First-principles data

Compound & Symmetry & Method & Result \\
\hline
AgTaO₃ (silver tantalate) & Pnma, No. 62 & r²SCAN + spin-orbit coupling & valence spin splitting 0.00 meV; valence spin splitting coefficient α 0.00 eV Å; conduction spin splitting 0.00 meV; conduction spin splitting coefficient α 0.00 eV Å \\
C30H28O4S4 & P-1 & r²SCAN + spin-orbit coupling & valence spin splitting 0.00 meV; valence spin splitting coefficient α 0.00 eV Å; conduction spin splitting 0.00 meV; conduction spin splitting coefficient α 0.00 eV Å \\
LiSH (lithium hydrosulfide) & Pmc2₁, No. 26 & r²SCAN + spin-orbit coupling & valence spin splitting 0.00 meV; conduction spin splitting 0.00 meV \\
K5Mo4O14F & C2/c & r²SCAN + spin-orbit coupling & valence spin splitting 0.00 meV; valence spin splitting coefficient α 0.00 eV Å; conduction spin splitting 0.00 meV; conduction spin splitting coefficient α 0.00 eV Å \\
BiTeO₃I & P2₁/c, No. 14 & r²SCAN + spin-orbit coupling & valence spin splitting 0.00 meV; valence spin splitting coefficient α 0.00 eV Å; conduction spin splitting 0.00 meV; conduction spin splitting coefficient α 0.00 eV Å \\
SnGeS2 & Pm & r²SCAN + spin-orbit coupling & valence spin splitting 15 meV; conduction spin splitting 0.00 meV; conduction spin splitting coefficient α 0.17 eV Å \\
C₃H₁₀BF₄N & P2₁/m, No. 11 & r²SCAN + spin-orbit coupling & valence spin splitting 0.00 meV; valence spin splitting coefficient α 0.00 eV Å; conduction spin splitting 0.00 meV; conduction spin splitting coefficient α 0.00 eV Å \\
HfZnCa₂S₅ & Cmc2₁, No. 36 & r²SCAN + spin-orbit coupling & valence spin splitting 0.00 meV; valence spin splitting coefficient α 0.06 eV Å; conduction spin splitting 0.00 meV \\